First-principles data

Task: estimate the PBEsol result for SnCs2Cl4Br2(100) surface in I4/mmm (3.8 Å film).
Answer: electron affinity 4.14 eV

Q: What does r2SCAN give for SnIn2SrO6(11-20) surface in R-3 (11.1 Å film)?
A: The electron affinity is 4.37 eV.

Q: What does PBEsol give for MgSr2S3(10-10) surface in P-3m1 (7.0 Å film)?
A: The electron affinity is 2.66 eV.

Q: What does r2SCAN give for ordered TlBr0.8I0.2(110) surface in I4/mmm (10.0 Å film)?
A: The electron affinity is 2.80 eV.

Q: What does HSEsol give for the (110) surface of Sb2OS2 in Cmc21 (3.7 Å film)?
A: The electron affinity is 3.95 eV.

Q: What does PBEsol give for KClF6(11-20) surface in R-3 (3.7 Å film)?
A: The electron affinity is 5.25 eV.

Task: estimate the HISS+SOC result for the (001) surface of SrAgTaS4 in P21/m (7.7 Å film).
Answer: electron affinity 3.13 eV

Task: estimate the r2SCAN result for a sheet of WSTe in Pm (2 layers).
Answer: electron affinity 3.83 eV

Q: What does HSE06 give for the (001) surface of CuMoO4-III in P-1 (17.4 Å film) (remark: not the ground state)?
A: The electron affinity is 5.27 eV.

Q: What does HSE12s give for CdNaRbO2(001) surface in C2/c (9.6 Å film)?
A: The electron affinity is 1.62 eV.

Task: estimate the PBEsol result for the (100) surface of CsBr2 in I4/mmm (12.2 Å film).
Answer: electron affinity 3.85 eV

Q: What does HSE06 give for KHI2(100) surface in I4/mcm (11.8 Å film)?
A: The electron affinity is 1.82 eV.